crystal  space group  case  theory  remark  result
TiCo6Al5  Cmmm  -  HSE06  doubtful: it includes the strain energy of another functional's geometry  formation enthalpy -0.43 eV per atom
Rh₂AgSn₄  R3̄m  (101̄1) surface plane, 10.9 Å thin film  HSE06  -  work function 4.35 eV
Sc₄S  R3̄m  -  PET-MAD-S 1.6 (machine-learned potential)  -  elastic constant C44 22.23 GPa; νH 0.291; polycrystalline P-wave velocity 5.804 km/s; polycrystalline transverse sound velocity 3.149 km/s; Debye temperature ΘD from the average sound velocity 368.9 K
MgV₂O₂F₈  C2/m  two-dimensional (2D) nanosheet, 1L  HSE06+D3(BJ)  -  valence band maximum below the vacuum level 11.18 eV
Sr₂AsI  -  thin (112̄0)-oriented layer, thickness ≈ 9 Å, indices referred to the ordered cell  HSEsol  -  calculated minimum vertical band gap 1.730 eV
BaAuAl₂Ge  I4mm  (100) surface plane, 13.3 Å thin film  r²SCAN+SOC  -  work function 3.45 eV
La3Cu  Imm2  (100) surface, 3.6 Å film  HISS  -  calculated band gap 0.00 eV
Bi2Te3-type diindium tritelluride  R3̄m  tin-on-indium substitution (SnIn), 1 in every 14 substituted  r2SCAN  -  electronic DOS in a window of about ±0.4 eV centered on the Fermi energy 0.305 states/eV per atom
ordered ReSe₀.₅Te₁.₅  P1̄  two-dimensional (2D) nanosheet, 2 layers thick  rVV10  -  conduction-band effective mass 1.27 mₑ
Hf₃Zr₃TiN₇  I4mm  phosphorus-on-nitrogen substitution (PN) (site 5 of 7), with 14.3% phosphorus  PBEsol+DMFT  -  largest local d moment surviving at long times in the paramagnet 0.113 μ_B; largest instantaneous d-electron local moment 1.410 μ_B
GaAl₅P₅As  P3m1  -  HISS  -  calculated largest energy gap near the Fermi level 2.225 eV; calculated HOMO-LUMO gap 2.225 eV
HfSnTe₄  P3m1  lead-on-tin substitution (PbSn), 1 in every 4 substituted  r²SCAN+rVV10  doubtful: it includes the strain energy of another functional's geometry  substitutional energy 0.52 eV
Zr₃Ta₅C₈  C2/m  neutral tantalum vacancy (VTa) (site 1 of 3), 48-site supercell  r2SCAN  -  mean outward NN displacement Δr around the defect 0.083 Å; maximum host-atom displacement 0.105 Å
GaAl₂As₃  Cmc2₁  -  PBEsol  -  average volume per atom 23.0 Å³ per atom
LiVF4  Cmmm  (010) surface, 10.0 Å film  PBEsol  -  electronic DOS in a window of about ±0.2 eV centered on the Fermi energy 0.703 states/eV per atom; degree of spin polarisation around EF 100 %; highest spin moment of any atom 1.921 μ_B
CaYAgIn  F4̄3m  -  r²SCAN+D3(BJ)-ATM  -  electronic DOS in a window of about ±0.4 eV centered on the Fermi energy 0.481 states/eV per atom
Mg₄In₄Sn  I4/mmm  (001) surface plane, 6.6 Å thin film  HSE06  doubtful  work function 3.99 eV
Sc₂BiSbTe₆  Pm  two-dimensional (2D) nanosheet, 2 layers thick  r²SCAN+rVV10  doubtful: the gap is so narrow that the bands may be crossed or inverted  calculated minimum vertical band gap 0.167 eV
PbSn₂Se₂Te  P3m1  (112̄0) surface plane, 6.5 Å thin film  HSE06  -  valence band maximum below the vacuum level 4.72 eV
LaAgCuGe₂  I4̄m2  (100) surface plane, 4.3 Å thin film  r²SCAN+D3(BJ)-ATM+SOC  -  work function 3.78 eV
Hg₃STe₂  Imm2  (100) surface plane, 6.7 Å thin film  optPBE-vdW  -  EA 4.70 eV
Ti2NAs  R3m  (11-20) surface, 4.7 Å film  HSE06  -  EA 4.01 eV
Hf6Zn4InPb  I4/mmm  -  vdW-DF2  -  electronic DOS in a window of about ±0.4 eV centered on the Fermi energy 0.849 states/eV per atom; ΔE_mix vs. P4/mmm Hf₃Zn₂In and P4/mmm Hf₃Zn₂Pb 1.433 meV/atom
Y2ScInN  P4/mmm  -  PBEsol  -  average volume per atom 20.2 Å³ per atom
Mg₂MnI₃Br₃  P1  -  rVV10  -  formation enthalpy -1.34 eV per atom
dimagnesium tricarbide  Pnnm  rhenium-on-magnesium substitution (ReMg), 1 in every 16 substituted  PBEsol  doubtful  total spin magnetic moment of the cell 0.100 μ_B; highest spin moment of any atom 0.029 μ_B
Fe₄Co₄Ni₅  I4/m  (100) surface plane, 8.9 Å thin film  PBEsol  -  ⟨dNN⟩ 2.408 Å; vertical distance between the film's topmost and bottommost nuclei 8.334 Å; shortest nearest-neighbor distance 2.353 Å
Ca₂AuCuP₂  P6̄m2  mercury-on-gold substitution (HgAu), 1 in every 4 substituted  SCAN+rVV10  -  electronic DOS in a window of about ±0.4 eV centered on the Fermi energy 0.278 states/eV per atom
ZrTiSi  P4/nmm  (100) surface, 3.8 Å film  BEEF-vdW  -  electronic DOS in a window of about ±0.2 eV centered on the Fermi energy 1.627 states/eV per atom
Y3ZnN  Cmcm  (100) surface, 7.0 Å film  LDA  -  work function 1.98 eV
Ta₂NiAl₃  R3̄m  -  BEEF-vdW  -  average volume per atom 14.9 Å³ per atom
Sr₂AgAuO₄  C2/m  neutral interstitial fluorine atom (Fᵢ), 24-site supercell  B3LYP  doubtful: the moment doesn't fit the electron count, so bands are partly filled on this k-mesh  calculated largest energy gap near the Fermi level 1.952 eV; calculated HOMO-LUMO gap 0.000 eV; total spin magnetic moment of the cell 0.750 μ_B; highest spin moment of any atom 0.099 μ_B